DFT results

* scandium trialuminide (space group Pm-3m), free-standing 1.89 nm thick (111) film, 8 atomic planes, ordered array of 3.5 F adatoms per nm² on the upper surface: RPBE on rescaled r2SCAN geometries (remark: not checked against measurements) adsorption energy per F atom relative to ½ F2 (negative = bound, no ZPE) -4.13 eV